Computed values

cubic Gd3ScO (gadolinium scandium oxide) (Pm-3m), P = 4.5 GPa | AM05+U (remark: not the ground state) | DOS within ~0.2 eV of E_F 0.860 states/eV per atom | spin polarisation of the electronic states near the Fermi level -16.60 % | largest single-site spin moment (m_max) 6.997 μB